antiparallel PtSe2 homobilayer with an interlayer registry midway between AbC AcB and AbC BaC, site letters run upward, cations lowercase and anions uppercase, external field D/ε0 measured along the upward surface normal, nuclei fixed by DFT-LDA (remark: not checked against measurements) → E_tot − E_tot(AbC AcB stacking) at displacement field D/ε0 = 2 V/nm 38.09 meV per unit cell